DFT-r2SCAN gives cubic CsGeCl3 in Pm-3m a calculated VBM–CBM gap of 1.02 eV.